First-principles data

Q: What does MACE-MPA-0 (machine-learned potential) give for LaRhAl$_2$ [No. 63]?
A: The formation energy is -0.79 eV per atom.

Q: What does r2SCAN-L give for Hf$_{12}$IrPt$_3$ [No. 202] (remark: doubtful: it includes the strain energy of another functional's geometry)?
A: The formation energy is -0.48 eV per atom.

Q: What does LDA give for SrCaO$_2$ [No. 141] (remark: doubtful: it includes the strain energy of another functional's geometry)?
A: The formation energy is -3.15 eV per atom.

Task: estimate the SOGGA result for Sc8Pd4AgHgIn2 [P2/m].
Answer: formation energy -0.63 eV per atom